Calculations on the (110) surface of TiVRuSn (space group F-43m) (11.1 Å film) with HSE06 hybrid DFT (remark: doubtful: it includes the strain energy of another functional's geometry) yield a surface energy per unit area of 2.13 J/m^2.
Calculations on a (1 0 0) slab of Pt8Al (space group I4/mmm) (4.1 Å thick) with PET-OMat-S (machine-learned potential) yield a surface energy per unit area of 2.01 J/m^2.
Calculations on a (1 1 0) slab of Ta8Nb (space group I4/mmm) (20.9 Å thick) with r²SCAN+SOC (remark: doubtful: it includes the strain energy of another functional's geometry) yield a surface energy per unit area of 2.61 J/m^2.
Calculations on a (1 1 0) slab of Ca5ZnIn4 (space group P4/mmm) (10.7 Å thick) with PET-OMat-S (machine-learned potential) (remark: doubtful: the cells may differ in a second way, such as a distortion that only some of them made, so their differences needn't come from the stated change) yield a surface energy per unit area of 0.53 J/m^2.
With HISS, we obtain for a (1 1 0) slab of Mg3TiNi4 (space group P4/mmm) (4.2 Å thick) (remark: doubtful: it includes the strain energy of another functional's geometry) a surface energy per unit area of 1.39 J/m^2.
Calculations on a (1 0 0) slab of Au4In2SnSb (space group I4/mmm) (8.4 Å thick) with HSE06 hybrid DFT (remark: doubtful: it includes the strain energy of another functional's geometry) yield a surface energy per unit area of 0.36 J/m^2.
Calculations on a (1 0 1) slab of SrGaAlSe4 (space group P4/nbm) (12.0 Å thick) with PET-OMat-S+D3(BJ) (machine-learned potential) yield a surface energy per unit area of 0.73 J/m^2.
With DFT-LDA, we obtain for a (1 1 0) slab of BaYIn2 (space group P4/mmm) (13.8 Å thick) (remark: doubtful: it includes the strain energy of another functional's geometry) a surface energy per unit area of 0.79 J/m^2.
With HSE06 hybrid DFT, we obtain for the (10-11) surface of WN2 (space group P6422) (11.9 Å film) (remark: doubtful: it includes the strain energy of another functional's geometry) a surface energy per unit area of 1.70 J/m^2.
Calculations on a (1 1 0) slab of Mg5ZnGa4 (space group P4/mmm) (4.7 Å thick) with r²SCAN+SOC (remark: doubtful: it includes the strain energy of another functional's geometry) yield a surface energy per unit area of 0.69 J/m^2.
With vdW-DF-cx, we obtain for a (1 1 0) slab of Heusler ScAu2Al (6.9 Å thick) (remark: doubtful: it includes the strain energy of another functional's geometry) a surface energy per unit area of 1.54 J/m^2.
With PET-OMAD-S (machine-learned potential), we obtain for a (0 0 1) slab of Pd5AuAl6 (space group P2/m) (6.5 Å thick) a surface energy per unit area of 1.21 J/m^2.
With PET-OMat-S (machine-learned potential), we obtain for a (10-10) slab of MgPb3S2Se2 (space group R-3m) (5.9 Å thick) a surface energy per unit area of 0.36 J/m^2.
Calculations on a (0 0 1) slab of InCdBr3 (space group Pnma) (15.1 Å thick) with DFT-LDA (remark: doubtful: it includes the strain energy of another functional's geometry) yield a surface energy per unit area of 0.14 J/m^2.
Calculations on a (1 0 0) slab of Ni2ZrGe2 (space group I4/mmm) (7.6 Å thick) with DFT (PBEsol) yield a surface energy per unit area of 2.10 J/m^2.
With r²SCAN+rVV10, we obtain for a (10-10) slab of La3IrNi2Sn3 (space group P-62m) (12.8 Å thick) a surface energy per unit area of 1.34 J/m^2.
Calculations on a (1 1 0) slab of Ag8Sb (space group I4/mmm) (12.3 Å thick) with MACE-MPA-0 (machine-learned potential) yield a surface energy per unit area of 0.92 J/m^2.
Calculations on a (10-10) slab of YbZnSn (space group P63mc) (11.9 Å thick) with PET-OMat-S (machine-learned potential) yield a surface energy per unit area of 0.83 J/m^2.
With MACE-MPA-0 (machine-learned potential), we obtain for a (0 0 1) slab of La2Au4Ag3 (space group Fmmm) (14.5 Å thick) a surface energy per unit area of 0.70 J/m^2.
Calculations on a (1 0 0) slab of V2In (space group I4/mmm) (7.9 Å thick) with PET-OMat-S (machine-learned potential) yield a surface energy per unit area of 1.96 J/m^2.
Calculations on the (11-20) surface of Rh2Zn4GeSi (space group P-6m2) (6.1 Å film) with optB88-vdW (remark: doubtful: it includes the strain energy of another functional's geometry) yield a surface energy per unit area of 1.24 J/m^2.
Calculations on a (1 1 0) slab of Mg4Sc5Ni (space group P4/mmm) (9.0 Å thick) with DFT (PBEsol) yield a surface energy per unit area of 1.17 J/m^2.
Calculations on the (101) surface of TiTaSi (space group P4/nmm) (9.6 Å film) with r²SCAN+SOC (remark: doubtful: it includes the strain energy of another functional's geometry) yield a surface energy per unit area of 2.85 J/m^2.
With PET-MAD-S 1.6 (machine-learned potential), we obtain for a (11-20) slab of Hf3N (space group P6322) (13.8 Å thick) a surface energy per unit area of 2.82 J/m^2.
Calculations on a (1 0 0) slab of In2PAs (space group Pmn21) (10.6 Å thick) with DFT-LDA (remark: doubtful: it includes the strain energy of another functional's geometry) yield a surface energy per unit area of 0.73 J/m^2.
Calculations on a (0001) slab of IrCo2Al4 (space group R-3m) (12.9 Å thick) with HSE06 hybrid DFT (remark: doubtful: it includes the strain energy of another functional's geometry) yield a surface energy per unit area of 1.92 J/m^2.
Calculations on a (1 0 0) slab of Rb2UO4 (space group I4/mmm) (10.8 Å thick) with r2SCAN meta-GGA yield a surface energy per unit area of 0.62 J/m^2.
Calculations on a (1 1 0) slab of Mg4ZrAg5 (space group P4/mmm) (4.5 Å thick) with mBEEF (remark: doubtful: it includes the strain energy of another functional's geometry) yield a surface energy per unit area of 0.99 J/m^2.
With r2SCAN meta-GGA, we obtain for the (10-11) surface of Sc4HfAl2 (space group R-3m) (8.2 Å film) a surface energy per unit area of 1.57 J/m^2.
With DFT (PBEsol), we obtain for the (0001) surface of Co4Ni3 (space group P63/m) (7.9 Å film) a surface energy per unit area of 2.47 J/m^2.
Calculations on a (1 1 0) slab of Ca4PdAg (space group P4/mcc) (10.4 Å thick) with DFT-LDA yield a surface energy per unit area of 0.91 J/m^2.
Calculations on a (1 0 0) slab of LaAuGaAl2 (space group Imm2) (8.6 Å thick) with r2SCAN meta-GGA yield a surface energy per unit area of 1.22 J/m^2.